{"compound": "rhombohedral Rb4PrHo3Se8", "space_group": "No. 166", "method": "r2SCAN+rVV10", "cell volume per atom [Å^3/atom]": 30}
{"compound": "hexagonal La3Rh2Ga3", "space_group": "No. 189", "method": "r²SCAN", "plasma energy [eV]": 3.48, "square root of the mean-square Fermi velocity [×10⁵ m/s]": 3.71, "ρ0 × λ [×10⁻¹⁶ Ω m²]": 16.4, "smallest intraband plasma frequency [eV]": 2.82, "largest principal plasma frequency [eV]": 4.53, "resistivity scaling figure of merit ρλ for the best axis [×10⁻¹⁶ Ω m²]": 9.36}